DFT results

Ba₅SrAs₄ in Immm
functional: r2SCAN+rVV10
interband imaginary permittivity ε″ at 0.5 eV: 0.67
interband imaginary permittivity ε″ at 0.75 eV: 0.61
interband imaginary permittivity ε″ at 1 eV: 1.0
interband imaginary permittivity ε″ at 1.25 eV: 1.3
interband imaginary permittivity ε″ at 1.5 eV: 2.0
interband imaginary permittivity ε″ at 2 eV: 4.8